DFT results

| Crystal | Symmetry | System | Method | Remark | Result |
|---|---|---|---|---|---|
| Sc5GeTe5(010) surface | C2/m | - | DFT-r2SCAN | on (010), next to Ge and Sc | dissociation barrier of adsorbed H2 (r2SCAN) 0.87 eV; dissociative adsorption barrier of gas-phase H2 (r2SCAN) 0.686 eV; dissociative chemisorption energy of H2 with fragments on neighbouring sites at the r²SCAN level 0.62 eV; H2 dissociation TS energy (r2SCAN) 0.69 eV |
| BiTi8O7 | Cmmm | (010) surface | DFT-r2SCAN | on the BiTi2O side of (010), next to Ti | dissociation barrier of adsorbed H2 (r2SCAN) 0.23 eV; dissociative adsorption barrier of gas-phase H2 (r2SCAN) 0.041 eV; dissociative chemisorption energy of H2 with fragments on neighbouring sites at the r²SCAN level -0.43 eV; H2 dissociation TS energy (r2SCAN) 0.04 eV |
| PrCuSb2(102) surface | P4/nmm | - | DFT-r2SCAN | on (102), nearest to Pr and Sb | dissociation barrier of adsorbed H2 (r2SCAN) 0.77 eV; dissociative adsorption barrier of gas-phase H2 (r2SCAN) 0.631 eV; dissociative chemisorption energy of H2 with fragments on neighbouring sites at the r²SCAN level 0.40 eV; H2 dissociation TS energy (r2SCAN) 0.63 eV |
| Ti2NbC3 | Pnma | (010) surface | DFT-r2SCAN | on (010), next to C and Ti | dissociation barrier of adsorbed H2 (r2SCAN) 0.71 eV; dissociative adsorption barrier of gas-phase H2 (r2SCAN) 0.57 eV; dissociative chemisorption energy of H2 with fragments on neighbouring sites at the r²SCAN level 0.52 eV; H2 dissociation TS energy (r2SCAN) 0.57 eV |
| C40 TaGe2(11-21) surface | - | - | DFT-r2SCAN | on (11−21), next to Ta | dissociation barrier of adsorbed H2 (r2SCAN) 0.44 eV; H2 dissociation TS energy (r2SCAN) -0.13 eV |
| MgBeSn2P4(100) surface | I-4 | - | DFT-r2SCAN | on (100), next to Be and Sn | dissociation barrier of adsorbed H2 (r2SCAN) 0.26 eV; dissociative adsorption barrier of gas-phase H2 (r2SCAN) 0.159 eV; H2 dissociation TS energy (r2SCAN) 0.16 eV |
| Ti3CSb | Cmcm | (130) surface | DFT-r2SCAN | on (130), next to Ti | dissociation barrier of adsorbed H2 (r2SCAN) 0.02 eV; H2 dissociation TS energy (r2SCAN) -0.37 eV; dissociative chemisorption energy of H2 with fragments on neighbouring sites at the r²SCAN level -0.77 eV |
| Y3PdGe3 | C2/m | (20-1) surface | DFT-r2SCAN | on (20−1), next to Pd and Y | dissociation barrier of adsorbed H2 (r2SCAN) 0.51 eV; dissociative adsorption barrier of gas-phase H2 (r2SCAN) 0.298 eV; dissociative chemisorption energy of H2 with fragments on neighbouring sites at the r²SCAN level 0.27 eV; H2 dissociation TS energy (r2SCAN) 0.30 eV |
| rhombohedral perovskite LaCuO3(10-14) surface | - | - | DFT-r2SCAN | on (10−14), next to La and O | dissociation barrier of adsorbed H2 (r2SCAN) 0.69 eV; dissociative adsorption barrier of gas-phase H2 (r2SCAN) 0.6 eV; dissociative chemisorption energy of H2 with fragments on neighbouring sites at the r²SCAN level 0.58 eV; H2 dissociation TS energy (r2SCAN) 0.60 eV |
| Ag2CdSiTe4 | I-4 | (110) surface | DFT-r2SCAN | on (110), next to Cd and Te | dissociation barrier of adsorbed H2 (r2SCAN) 0.93 eV; dissociative adsorption barrier of gas-phase H2 (r2SCAN) 0.879 eV; H2 dissociation TS energy (r2SCAN) 0.88 eV |
| LiCoN(100) surface | Pnma | - | DFT-r2SCAN | on (100), nearest to Li and N | dissociation barrier of adsorbed H2 (r2SCAN) 0.47 eV; dissociative adsorption barrier of gas-phase H2 (r2SCAN) 0.37 eV; H2 dissociation TS energy (r2SCAN) 0.37 eV |
| Zr8O2N3 | R-3m | (01-12) surface | DFT-r2SCAN | on the Zr2N side of (01−12), next to Zr | dissociation barrier of adsorbed H2 (r2SCAN) 0.12 eV; H2 dissociation TS energy (r2SCAN) -0.09 eV; dissociative chemisorption energy of H2 with fragments on neighbouring sites at the r²SCAN level -1.74 eV |